First-principles data

According to HSE06 hybrid DFT, the (001) intermetallic Mg5MnPt6 surface (Immm) (film 18.7 angstroms in thickness) has a work function φ of 3.99 eV.

At the HSE06 hybrid DFT level, the (100) intermetallic Pt8PdAl2 surface (C2/m) (film 13.3 angstroms in thickness) shows a work function φ of 4.91 eV.